[HSE06] B2S2O9, 2D form: electron affinity = 1.81 eV
[PBEsol+SOC] CuBC4N4 (P-43m), Re substituting for Cu, 1 in 4: net spin moment of the cell = 2.097 μB, largest spin moment on one atom = 0.942 μB, largest orbital moment on one atom, in size = 0.378 μB
[PBEsol] GaAl7N7As (Pm), Sc substituting for Al (site 1 of 7), 1 in 14: substitution energy = -0.61 eV
[r2SCAN+rVV10+SOC] rhombohedral Ag-Cu compound Ag3Cu2 (R-3m), Pb_Ag (next to 12 Ag), 1 in 21: density of states within about 0.4 eV of the Fermi level = 0.280 states/eV per atom